Q: What does r²SCAN on HSE06 geometries give for Na replacing Al in AlN (charge +2, spin 1, about C3v symmetry, nucleus: Al with 4 N at 1.89 Å, 6.08 Å from the atom with the most spin) (remark: the ground state is unsure; may be spin-contaminated)?
A: The ²⁷Al quadrupolar coupling constant is 0.71 MHz and the Voronoi atomic spin population ρ is 0.004 electrons.

Q: What does HSE06 give for the Zn-Zn pair (Zn_Al–Zn_Al) in alpha-Al2O3 (charge 0, spin 1, about Ci symmetry, nucleus: Al with 6 O at 1.84 to 2.00 Å, 1.85 Å from the atom with the most spin, mean of 2 alike) (remark: HSE06, which gave the structure, may spread the hole too far)?
A: The ²⁷Al quadrupolar coupling constant is 2.30 MHz, the EFG asymmetry parameter η is 0.49, the Voronoi atomic spin population ρ is -0.005 electrons, the N_s↑ − N_s↓ in the atom's PAW sphere is -0.002 electrons, the p-orbital spin population in the atom's PAW sphere is -0.004 electrons and the N_d↑ − N_d↓ in the atom's PAW sphere is -0.001 electrons.